Relaxed structures from a DFT study of these cases, among others:
- the reaction 1/2 O2(g) → O(surface) on initially bare GaAs(110), after adsorbing 0.7 O per nm²
- the reaction O(g) → O(surface) on initially bare GaAs(110), after adsorbing 0.7 O per nm²
- the reaction H2O(g) → O(surface) + H2(g) on initially bare GaAs(110), after adsorbing 0.7 O per nm²
- the removal of one surface atom as Ga(g) on initially bare GaAs(110), after adsorbing 0.7 O per nm²
- the removal of one surface atom as GaO(g) on initially bare GaAs(110), after adsorbing 0.7 O per nm²
- the removal of one surface atom as AsO(g) on initially bare GaAs(110), after adsorbing 0.7 O per nm²
- the removal of one surface atom as Ga(g) on bare GaAs(110)
- the reaction 1/2 O2(g) → O(surface) on initially bare GaAs(110), after adsorbing 2.2 O per nm²

They can include metastable forms and reference structures, such as a clean host or a free molecule. Learned potentials proposed many of the starting structures, and made any amorphous part.

The surface at one coverage (As30Ga30O), relaxed in r2SCAN+rVV10 with the first 24 atoms held:
61
Lattice="11.9803 0 0 0 11.2952 0 0 0 28" pbc="T T F"
As 1.997 1.584 2
As 5.99 1.583 2.001
As 9.984 1.584 2
As 1.997 7.231 2
As 5.99 7.231 2
As 9.984 7.231 2
Ga 0 0.397 2.671
Ga 3.993 0.396 2.671
Ga 7.987 0.396 2.671
Ga 0 6.044 2.671
Ga 3.993 6.044 2.671
Ga 7.987 6.044 2.671
Ga 1.996 2.787 4.159
Ga 5.99 2.787 4.159
Ga 9.984 2.787 4.159
As 0 4.211 4.239
As 3.993 4.21 4.239
As 7.987 4.21 4.239
Ga 1.997 8.434 4.158
Ga 5.99 8.434 4.159
Ga 9.984 8.434 4.158
As 0 9.858 4.238
As 3.993 9.858 4.238
As 7.987 9.858 4.238
As 9.984 6.971 6.145
Ga 3.993 0.04 6.24
Ga 0.034 0.057 6.183
Ga 7.953 0.057 6.183
As 9.984 1.446 6.205
As 2.002 7.045 6.248
As 5.985 7.045 6.248
As 2.001 1.497 6.26
As 5.986 1.497 6.26
Ga 0.016 5.582 6.277
Ga 3.993 5.586 6.283
Ga 7.971 5.581 6.276
Ga 9.984 8.536 7.96
As 7.993 9.906 8.089
As 11.974 9.906 8.089
Ga 1.988 8.499 8.246
Ga 5.999 8.499 8.246
As 3.993 9.906 8.23
As 3.993 4.146 8.327
Ga 9.984 2.663 8.351
As 8.038 4.224 8.381
As 11.93 4.224 8.381
Ga 1.949 2.728 8.453
Ga 6.038 2.728 8.453
O 9.984 1.229 9.584
Ga 3.993 6.065 9.789
Ga 0.074 6.21 9.83
Ga 7.913 6.21 9.83
Ga 3.993 0.385 9.919
Ga 8.424 0.039 10.031
Ga 11.543 0.039 10.031
As 9.983 7.552 10.233
As 1.779 1.408 10.52
As 6.208 1.408 10.521
As 2.056 7.366 10.468
As 5.931 7.366 10.468
As 9.983 9.871 11.472

A gas (GaO, net moment 1 μB), relaxed in r2SCAN+rVV10:
2
GaO
Ga 0 0.008 -0.843
O 0 -0.008 0.843

A gas (AsO, net moment 1 μB), relaxed in r2SCAN+rVV10:
2
AsO
As 0 0.007 -0.809
O 0 -0.007 0.809

The surface at one coverage (As30Ga30O3), relaxed in r2SCAN+rVV10 with the first 24 atoms held:
63
Lattice="11.9803 0 0 0 11.2952 0 0 0 28" pbc="T T F"
As 1.997 1.584 2
As 5.99 1.583 2.001
As 9.984 1.584 2
As 1.997 7.231 2
As 5.99 7.231 2
As 9.984 7.231 2
Ga 0 0.397 2.671
Ga 3.993 0.396 2.671
Ga 7.987 0.396 2.671
Ga 0 6.044 2.671
Ga 3.993 6.044 2.671
Ga 7.987 6.044 2.671
Ga 1.996 2.787 4.159
Ga 5.99 2.787 4.159
Ga 9.984 2.787 4.159
As 0 4.211 4.239
As 3.993 4.21 4.239
As 7.987 4.21 4.239
Ga 1.997 8.434 4.158
Ga 5.99 8.434 4.159
Ga 9.984 8.434 4.158
As 0 9.858 4.238
As 3.993 9.858 4.238
As 7.987 9.858 4.238
Ga 0.02 0.01 6.207
Ga 3.993 0.013 6.242
Ga 7.967 0.01 6.207
As 9.984 1.412 6.193
As 1.999 1.455 6.236
As 5.988 1.455 6.236
Ga 3.993 5.65 6.244
As 9.984 7.037 6.199
Ga 7.992 5.61 6.261
Ga 11.976 5.61 6.261
As 1.985 7.08 6.256
As 6.002 7.08 6.256
As 3.993 4.207 8.238
Ga 9.983 8.5 8.152
As 8.01 9.919 8.181
As 11.957 9.919 8.181
Ga 9.984 2.642 8.314
Ga 1.993 2.777 8.341
Ga 5.994 2.777 8.341
As 8.027 4.169 8.301
As 11.941 4.169 8.301
Ga 1.977 8.5 8.3
Ga 6.01 8.5 8.3
As 3.993 9.907 8.262
O 9.984 1.238 9.615
Ga 0.061 6.075 9.8
Ga 3.993 6.06 9.777
Ga 7.926 6.075 9.8
Ga 3.993 0.445 9.883
Ga 8.242 0.299 9.957
Ga 11.725 0.299 9.957
As 9.983 7.284 10.323
As 1.861 1.592 10.465
As 6.126 1.592 10.465
As 2.017 7.282 10.468
As 5.97 7.282 10.468
O 8.633 10.519 11.429
O 11.334 10.519 11.429
As 9.983 9.659 12.031

The surface at one coverage (As30Ga30O6), relaxed in r2SCAN+rVV10 with the first 24 atoms held:
66
Lattice="11.9803 0 0 0 11.2952 0 0 0 28" pbc="T T F"
As 1.997 1.584 2
As 5.99 1.583 2.001
As 9.984 1.584 2
As 1.997 7.231 2
As 5.99 7.231 2
As 9.984 7.231 2
Ga 0 0.397 2.671
Ga 3.993 0.396 2.671
Ga 7.987 0.396 2.671
Ga 0 6.044 2.671
Ga 3.993 6.044 2.671
Ga 7.987 6.044 2.671
Ga 1.996 2.787 4.159
Ga 5.99 2.787 4.159
Ga 9.984 2.787 4.159
As 0 4.211 4.239
As 3.993 4.21 4.239
As 7.987 4.21 4.239
Ga 1.997 8.434 4.158
Ga 5.99 8.434 4.159
Ga 9.984 8.434 4.158
As 0 9.858 4.238
As 3.993 9.858 4.238
As 7.987 9.858 4.238
Ga 3.98 0.07 6.195
As 1.965 1.445 6.229
As 9.957 1.383 6.21
Ga 3.986 5.638 6.244
Ga 8.002 5.647 6.231
Ga 0.036 5.653 6.203
As 2.012 7.098 6.23
As 5.992 7.062 6.198
As 10.002 7.057 6.2
As 6.023 1.452 6.276
Ga 7.978 11.21 6.307
Ga 11.959 11.263 6.254
As 0.026 4.236 8.146
Ga 10.001 2.851 8.163
Ga 5.85 8.523 8.15
As 3.906 9.955 8.168
Ga 2.016 2.83 8.278
Ga 6.029 2.866 8.349
As 4.012 4.264 8.259
As 8.036 4.312 8.253
Ga 1.986 8.407 8.339
As 11.948 9.805 8.271
Ga 10.037 8.236 8.351
As 8.004 9.715 8.373
O 10.242 6.804 9.611
O 5.235 7.441 9.55
Ga 0.112 0.389 9.777
Ga 4.013 0.445 9.777
Ga 7.936 0.383 9.812
Ga 11.941 5.87 9.953
Ga 3.907 5.984 9.997
Ga 8.674 5.797 10.093
As 10.034 1.567 10.293
As 2.029 1.643 10.466
As 6.004 1.623 10.498
As 1.882 7.267 10.473
O 7.616 7.11 10.737
As 5.973 7.341 11.26
O 11.614 4.693 11.375
O 5.169 5.782 11.365
O 8.941 4.635 11.497
As 10.325 3.788 12.043

The surface at one coverage (As30Ga30O12), relaxed in r2SCAN+rVV10 with the first 24 atoms held:
72
Lattice="11.9803 0 0 0 11.2952 0 0 0 28" pbc="T T F"
As 1.997 1.584 2
As 5.99 1.583 2.001
As 9.984 1.584 2
As 1.997 7.231 2
As 5.99 7.231 2
As 9.984 7.231 2
Ga 0 0.397 2.671
Ga 3.993 0.396 2.671
Ga 7.987 0.396 2.671
Ga 0 6.044 2.671
Ga 3.993 6.044 2.671
Ga 7.987 6.044 2.671
Ga 1.996 2.787 4.159
Ga 5.99 2.787 4.159
Ga 9.984 2.787 4.159
As 0 4.211 4.239
As 3.993 4.21 4.239
As 7.987 4.21 4.239
Ga 1.997 8.434 4.158
Ga 5.99 8.434 4.159
Ga 9.984 8.434 4.158
As 0 9.858 4.238
As 3.993 9.858 4.238
As 7.987 9.858 4.238
Ga 4.001 0.122 6.134
As 9.968 1.398 6.209
As 1.965 1.453 6.201
As 1.969 7.027 6.2
As 5.986 7.014 6.202
As 10.033 7.045 6.22
Ga 11.968 11.28 6.239
As 6.033 1.505 6.278
Ga 0.017 5.518 6.329
Ga 3.961 5.611 6.252
Ga 8.018 5.63 6.272
Ga 7.979 11.246 6.265
As 3.953 9.98 8.011
Ga 5.854 8.51 8.112
Ga 9.89 2.79 8.22
Ga 2.018 8.495 8.15
Ga 2.045 2.667 8.341
As 3.958 4.245 8.305
As 8.04 4.349 8.348
Ga 10.12 8.325 8.318
As 7.995 9.718 8.259
As 0.037 9.925 8.262
Ga 6.01 2.92 8.385
As 0.012 4.111 8.394
Ga 7.62 0.405 9.541
O 9.264 1.388 9.509
O 2.309 1.192 9.56
O 10.286 6.905 9.567
O 5.052 7.677 9.612
Ga 3.959 0.207 9.887
Ga 0.78 0.17 10.024
Ga 3.982 6.04 9.971
Ga 11.882 5.947 10.099
Ga 8.703 5.956 10.115
O 7.495 7.307 10.156
As 1.933 7.32 10.279
As 5.852 1.641 10.492
O 11.692 1.58 10.45
As 10.11 1.541 11.152
O 9.868 3.275 11.152
As 6.058 7.434 11.15
O 5.313 5.836 11.253
O 3.615 10.322 11.296
O 0.949 10.412 11.517
O 11.577 5.279 11.764
O 8.897 5.546 11.872
As 2.306 9.462 12.01
As 10.172 4.535 12.477

The surface at one coverage (As30Ga30O18), relaxed in r2SCAN+rVV10 with the first 24 atoms held:
78
Lattice="11.9803 0 0 0 11.2952 0 0 0 28" pbc="T T F"
As 1.997 1.584 2
As 5.99 1.583 2.001
As 9.984 1.584 2
As 1.997 7.231 2
As 5.99 7.231 2
As 9.984 7.231 2
Ga 0 0.397 2.671
Ga 3.993 0.396 2.671
Ga 7.987 0.396 2.671
Ga 0 6.044 2.671
Ga 3.993 6.044 2.671
Ga 7.987 6.044 2.671
Ga 1.996 2.787 4.159
Ga 5.99 2.787 4.159
Ga 9.984 2.787 4.159
As 0 4.211 4.239
As 3.993 4.21 4.239
As 7.987 4.21 4.239
Ga 1.997 8.434 4.158
Ga 5.99 8.434 4.159
Ga 9.984 8.434 4.158
As 0 9.858 4.238
As 3.993 9.858 4.238
As 7.987 9.858 4.238
Ga 0.015 0.043 6.218
As 5.992 1.39 6.216
As 9.99 1.43 6.248
As 2.015 1.472 6.211
Ga 0.001 5.626 6.202
Ga 3.974 5.635 6.241
Ga 8.008 5.647 6.236
As 5.983 7.023 6.203
As 9.995 7.044 6.172
As 1.967 7.066 6.212
Ga 3.968 -0.001 6.256
Ga 7.996 11.274 6.283
Ga 6.051 2.875 8.145
Ga 2.101 2.885 8.227
As 0.065 4.265 8.209
As 8.077 4.251 8.22
Ga 5.882 8.395 8.211
Ga 9.949 8.42 8.167
Ga 1.886 8.46 8.235
As 3.901 9.828 8.209
As 7.92 9.768 8.237
As 11.881 9.919 8.186
Ga 10.045 2.831 8.275
As 4.09 4.331 8.276
O 1.842 1.548 9.431
O 10.361 7.243 9.589
O 6.045 1.822 9.666
Ga 11.954 6.12 9.71
O 1.483 7.278 9.684
O 10.242 1.68 9.785
O 5.806 7.372 9.838
Ga 11.423 0.042 10.062
Ga 4.793 5.719 10.198
Ga 7.823 4.837 10.554
Ga 8.025 10.349 10.565
Ga 3.98 10.391 10.55
O 6.056 4.681 10.977
O 5.776 9.967 10.954
O 9.849 10.899 11.043
O 8.11 3.04 11.112
O 3.304 8.763 11.117
As 1.952 1.549 11.219
As 6.476 2.227 11.29
O 3.394 6.108 11.291
O 7.852 8.684 11.335
O 0.616 0.394 11.385
O 3.378 0.534 11.426
O 7.738 0.724 11.395
O 11.427 5.919 11.444
As 9.442 1.439 11.478
As 10.084 7.074 11.517
As 2.289 7.428 11.477
As 6.154 8.311 11.499
O 8.736 5.998 11.561

The surface at one coverage (As30Ga30O24), relaxed in r2SCAN+rVV10 with the first 24 atoms held:
84
Lattice="11.9803 0 0 0 11.2952 0 0 0 28" pbc="T T F"
As 1.997 1.584 2
As 5.99 1.583 2.001
As 9.984 1.584 2
As 1.997 7.231 2
As 5.99 7.231 2
As 9.984 7.231 2
Ga 0 0.397 2.671
Ga 3.993 0.396 2.671
Ga 7.987 0.396 2.671
Ga 0 6.044 2.671
Ga 3.993 6.044 2.671
Ga 7.987 6.044 2.671
Ga 1.996 2.787 4.159
Ga 5.99 2.787 4.159
Ga 9.984 2.787 4.159
As 0 4.211 4.239
As 3.993 4.21 4.239
As 7.987 4.21 4.239
Ga 1.997 8.434 4.158
Ga 5.99 8.434 4.159
Ga 9.984 8.434 4.158
As 0 9.858 4.238
As 3.993 9.858 4.238
As 7.987 9.858 4.238
As 1.993 1.325 6.127
As 9.948 1.416 6.162
Ga 3.961 5.655 6.213
As 1.994 7.099 6.215
As 9.972 7.077 6.208
Ga 7.934 11.274 6.241
As 5.929 1.411 6.309
Ga 7.985 5.601 6.263
Ga 11.955 5.676 6.271
As 6.012 7.08 6.284
Ga 11.908 11.287 6.255
Ga 3.937 11.131 6.374
O 3.565 4.333 7.442
Ga 2.064 3.104 7.694
O 3.567 9.938 7.752
Ga 2.058 8.805 7.937
Ga 10.028 2.793 8.166
Ga 9.969 8.453 8.24
As 0.04 4.272 8.256
As 8.091 4.276 8.33
As 8.056 9.996 8.32
As 11.952 9.983 8.308
As 6.7 2.19 8.625
As 6.7 7.925 8.597
Ga 4.073 4.282 9.254
O 5.135 8.429 9.273
O 2.763 2.843 9.371
O 5.258 2.778 9.437
O 9.96 1.455 9.455
O 5.358 5.627 9.584
O 9.423 7.291 9.605
O 2.626 8.299 9.721
Ga 4.027 9.982 9.758
O 2.659 0.003 9.898
O 5.179 0.196 9.997
O 2.89 5.557 10.061
Ga 4.079 7.028 10.113
Ga 3.77 1.495 10.156
As 9.278 0.154 10.343
Ga 1.072 5.217 10.296
As 9.228 5.747 10.347
Ga 0.904 11.075 10.353
O 0.398 6.917 10.634
O 7.918 0.917 11.056
O 0.599 1.411 11.128
Ga 6.096 5.534 11.324
O 7.845 6.003 11.359
As 1.495 8.063 11.387
O 0.618 9.544 11.352
Ga 6.31 0.132 11.496
O 3.942 9.499 11.626
O 0.979 4.026 11.69
O 3.339 2.247 11.849
O 5.062 7.086 11.75
O 6.548 9.657 11.93
O 5.54 3.954 12.009
As 1.353 2.461 12.297
As 5.166 8.806 12.627
O 5.652 1.306 12.736
As 4.748 2.747 13.018

The surface at one coverage (As30Ga30O36), relaxed in r2SCAN+rVV10 with the first 24 atoms held:
96
Lattice="11.9803 0 0 0 11.2952 0 0 0 28" pbc="T T F"
As 1.997 1.584 2
As 5.99 1.583 2.001
As 9.984 1.584 2
As 1.997 7.231 2
As 5.99 7.231 2
As 9.984 7.231 2
Ga 0 0.397 2.671
Ga 3.993 0.396 2.671
Ga 7.987 0.396 2.671
Ga 0 6.044 2.671
Ga 3.993 6.044 2.671
Ga 7.987 6.044 2.671
Ga 1.996 2.787 4.159
Ga 5.99 2.787 4.159
Ga 9.984 2.787 4.159
As 0 4.211 4.239
As 3.993 4.21 4.239
As 7.987 4.21 4.239
Ga 1.997 8.434 4.158
Ga 5.99 8.434 4.159
Ga 9.984 8.434 4.158
As 0 9.858 4.238
As 3.993 9.858 4.238
As 7.987 9.858 4.238
As 5.983 1.489 6.247
Ga 3.74 5.747 6.172
Ga 7.904 5.708 6.197
Ga 0.076 5.838 6.15
As 9.96 7.131 6.217
Ga 7.856 11.208 6.231
As 9.935 1.276 6.311
As 1.965 1.437 6.319
As 5.906 7.109 6.292
Ga 11.941 11.164 6.277
Ga 3.927 11.269 6.258
As 1.961 7.345 6.381
O 11.859 9.678 7.355
O 7.689 9.859 7.469
O 4.02 10.067 7.63
O 7.996 4.365 7.675
O 11.921 4.786 7.695
O 3.667 4.381 7.786
As 10.409 8.925 8.043
Ga 6.818 2.848 8.096
Ga 2.651 2.777 8.25
As 6.523 8.826 8.242
Ga 9.727 1.933 8.598
As 9.301 5.042 8.863
As 4.873 5.052 8.997
As 0.955 5.267 9.036
O 7.7 7.69 8.974
O 7.914 1.698 9.102
O 11.276 7.807 9.084
As 3.102 9.612 9.073
O 3.96 8.075 9.331
O 5.645 3.542 9.352
O 9.955 3.557 9.416
O 1.372 3.458 9.462
As 4.829 0.768 9.684
O 3.269 1.754 9.693
O 10.627 1.073 10.023
As 0.017 11.117 10.026
O 8.107 5.176 10.304
O 11.727 5.577 10.294
O 4.083 10.56 10.287
O 3.798 5.348 10.459
Ga 7.587 6.985 10.621
Ga 11.653 7.985 10.836
Ga 7.576 1.2 10.894
Ga 4.149 7.221 10.873
O 5.773 1.154 11.13
Ga 1.662 2.341 11.058
O 11.103 9.887 11.102
O 0.922 0.658 11.219
O 1.486 7.979 11.233
O 8.419 10.92 11.311
O 5.949 6.923 11.467
Ga 10.533 1.969 11.731
O 8.976 7.529 11.666
O 8.681 2.501 11.791
O 11.93 3.112 11.897
Ga 8.435 4.294 11.926
Ga 11.872 4.957 12.004
Ga 3.296 4.594 12.202
O 2.8 2.917 12.277
As 9.674 10.404 12.403
O 11.328 7.172 12.51
O 10.037 5.053 12.61
O 1.626 5.557 12.574
O 3.57 7.344 12.579
O 10.413 0.587 12.902
As 1.84 7.436 12.874
O 4.86 4.846 13.081
O 7.446 5.302 13.063
As 9.693 6.83 13.11
As 5.93 6.172 13.278
